Formula  Case  Theory  Remark  E_B(Ir 4f7/2) (E_F = 0, calibrated to one experimental line) [eV]  ΔE_B(Ir 4f7/2) relative to the substrate line [eV]
clean (111) surface of iridium  surface Ir atom (bonded to 9 Ir, and to C of the adsorbate; 0.1 Å above the adsorbate-free surface's top heavy atom; one of 2 alike) beside the adsorbed product of the step Et* → CH2=CH2* + H* (earlier: Et is adsorbed alone), adsorbate coverage of 0.98 per nm²  PBEsol ΔSCF on r2SCAN+rVV10 geometries  the product may have lower forms  60.45  -0.35